DFT results

formula  symmetry  system  functional  remark  strain along the (0001) plane normal [%]
MnTiBa2Se6  P-3m1, trigonal  under biaxial strain of +2.25% in the (0001) plane  r²SCAN  not the ground state  -0.930
delta-SnAu  -  under biaxial strain of -2.4% in the (0001) plane  r²SCAN  -  2.110
In2NP  P3m1, trigonal  under biaxial strain of +0.75% in the (0001) plane  r²SCAN  -  -0.564
Al3GaBP5  R3m, rhombohedral  under biaxial strain of +1% in the (0001) plane  r²SCAN  -  -0.446
ordered AlP0.25As0.75  R3m, rhombohedral  under biaxial strain of +2% in the (0001) plane  r²SCAN  -  -0.938
Li2AgBiBr6  R3  +2% biaxial strain in the (0001) plane  r²SCAN  -  -1.839
SrPtTeO6  P312  -3% biaxial strain in the (0001) plane  r²SCAN  -  3.332
GaPbIO6  P312  +1% biaxial strain in the (0001) plane  r²SCAN  -  -1.012
WTa2SiC4  P3m1, trigonal  under biaxial strain of +0.8% in the (0001) plane  r²SCAN  -  -0.674
SiSTe  R-3m  +1.5% biaxial strain in the (0001) plane  r2SCAN+D3(BJ)  -  -0.582
Nb2W5  R-3m  -0.5% biaxial strain in the (0001) plane  r²SCAN  -  0.546
Mn2Ge  P63/mmc  +0.5% biaxial strain in the (0001) plane  r²SCAN  -  -0.091
V6Mo  R-3  -1.5% biaxial strain in the (0001) plane  r²SCAN  -  2.386
SnCuLa3Se7  P63, hexagonal  under biaxial strain of +1.2% in the (0001) plane  r²SCAN  -  -1.347
ordered Hf0.5Zr0.5Se1.5Te0.5  P3m1, trigonal  under biaxial strain of +1% in the (0001) plane  r2SCAN+rVV10  -  -0.477
ordered Cs0.5Rb0.5LaO2  P-6m2, hexagonal  under biaxial strain of +1.5% in the (0001) plane  r²SCAN  -  -0.875
HfW2O8  P-3m1  -1.6% biaxial strain in the (0001) plane  HSE06+D3  -  2.853
InAlN2  R-3m  +2.4% biaxial strain in the (0001) plane  r²SCAN  -  -0.873
ZrMgN2  R-3m, rhombohedral  under biaxial strain of -2% in the (0001) plane  r²SCAN  -  0.750
Zr4Si2CN  P-3m1, trigonal  under biaxial strain of -0.75% in the (0001) plane  r²SCAN  -  0.648
FeV3Nb2  R-3m, rhombohedral  under biaxial strain of +1.5% in the (0001) plane  r²SCAN  -  -1.619
Hf5S3Se5Te2  P3m1  +1.5% biaxial strain in the (0001) plane  r2SCAN+D3(BJ)  -  -0.697
Zn4Cd3Se7  R3m, rhombohedral  under biaxial strain of +2% in the (0001) plane  HSE  -  -1.361
ordered Hg0.5Zn0.5S0.5Se0.5  R3m, rhombohedral  under biaxial strain of -1.5% in the (0001) plane  r²SCAN  -  1.146